r2SCAN predicts that ZnZrNb2O8 [P2, No. 3] (remark: signs depend on the cell's orientation) has a piezoelectric stress coefficient (e34) of -1.10 C/m² and a piezoelectric stress coefficient (e36) of -0.69 C/m².

r2SCAN gives LiInRh4O8 [F-43m, No. 216] (remark: signs depend on the cell's orientation) a piezoelectric stress coefficient (e14) of 0.25 C/m².

r2SCAN predicts that In7GeIrO8 [F-43m, No. 216] (remark: signs depend on the cell's orientation) has a piezoelectric stress coefficient (e14) of -0.47 C/m².

r2SCAN+rVV10 and r2SCAN gives Ba4Sb2O [I4mm, No. 107] (remark: signs depend on the cell's orientation) a piezoelectric stress coefficient (e15) of 0.14 C/m², a piezoelectric stress coefficient (e31) of -0.07 C/m² and a piezoelectric stress coefficient (e33) of 0.74 C/m².